{"formula": "BaPtAlIn", "sg": "Cm", "xc": "PET-OMat-S (machine-learned potential)", "volume [Å³/atom]": 27.3}
{"formula": "rhombohedral IGZO (InGaZnO4)", "sg": "R3m", "xc": "PET-OMat-S (machine-learned potential)", "volume [Å³/atom]": 12.2}
{"formula": "trigonal InB2P2Sb", "sg": "P3m1", "xc": "DFT-HSE06", "remark": "doubtful: it includes the strain energy of another functional's geometry", "energy of formation [eV/atom]": 0.19}
{"formula": "rhombohedral Y2SbTe", "sg": "R3m", "xc": "DFT-HSE06", "volume [Å³/atom]": 29.8}
{"formula": "tetragonal MoRu3Al2", "sg": "P4/mmm", "xc": "HSE12s", "elastic constant C33 [GPa]": 442.8, "elastic constant C44 [GPa]": 129.0, "Poisson's ratio (Hill average)": 0.294, "longitudinal speed of sound in a polycrystal [km/s]": 6.685, "transverse speed of sound in a polycrystal [km/s]": 3.612, "elastic Debye temperature [K]": 504.2}
{"formula": "monoclinic silicon (Si)", "sg": "C2/m", "case": "at 0.5 GPa", "xc": "DFT-r2SCAN", "remark": "without LO-TO splitting", "top optical phonon [cm-1]": 546, "experimental value": "Si (Fd-3m) at ambient pressure: highest zone-centre phonon = 520 cm⁻¹ (Raman scattering)"}
{"formula": "orthorhombic Sc3SeP2", "sg": "Immm", "xc": "DFT-PBEsol", "energy of formation [eV/atom]": -1.67}
{"formula": "monoclinic TaNbCTe2", "sg": "C2/m", "xc": "DFT (LDA)", "volume [Å³/atom]": 19.2}
{"formula": "triclinic ZnIn2S2TeSe", "sg": "P1", "xc": "MACE-MPA-0 (machine-learned potential)", "energy of formation [eV/atom]": -0.56}
{"formula": "orthorhombic SrTiSi2O7", "sg": "Cmcm", "case": "+0.75% uniaxial strain along [001]", "xc": "DFT-HSE06", "volume [Å³/atom]": 12.6}
{"formula": "monoclinic LiCdInSe3", "sg": "Cm", "case": "+2.4% biaxial strain in the (001) plane, other dimensions held", "xc": "DFT-PBEsol", "remark": "doubtful", "static permittivity": 10.3}
{"formula": "rhombohedral Zr2AlN", "sg": "R-3m", "case": "on the lattice of Zr2InN", "xc": "DFT-PBEsol", "lowest optical phonon at the zone centre (negative if imaginary) [cm⁻¹]": 131.9}
{"formula": "trigonal LaPtSb", "sg": "P3m1", "xc": "DFT-PBEsol", "resistivity times mean free path, ρλ (mean over directions) [10⁻¹⁶ Ω m²]": 27.01, "resistivity times mean free path, ρλ (in the basal plane) [10⁻¹⁶ Ω m²]": 31.71, "resistivity times mean free path, ρλ (along c) [10⁻¹⁶ Ω m²]": 20.83, "Poisson's ratio (Hill average)": 0.344, "longitudinal speed of sound in a polycrystal [km/s]": 3.710, "transverse speed of sound in a polycrystal [km/s]": 1.809}
{"formula": "Sc3InO6", "sg": "R-3", "xc": "DFT-r2SCAN", "density [g/cm³]": 4.676, "mean distance to the nearest neighbour [Å]": 2.069, "lattice constant a [Å]": 8.964, "lattice constant c [Å]": 10.58, "mean distance from the In site to its 6 nearest neighbours [Å]": 2.143}
{"formula": "tetragonal BeCu2SnTe4", "sg": "I-42m", "xc": "DFT-r2SCAN", "volume [Å³/atom]": 27.0}
{"formula": "tetragonal Mo2Ag2Cu", "sg": "I4mm", "case": "at 12 GPa", "xc": "DFT-r2SCAN", "remark": "without LO-TO splitting", "top optical phonon [cm-1]": 255}